DFT results

PET-OMat-S (machine-learned potential) run on SnSi3C2Ge2 (Cm), +2% uniaxial strain along [100], other dimensions held finished: energy relative to the unstrained cell = 4.391 meV/atom, uniaxial stress, positive in tension = 4.123 GPa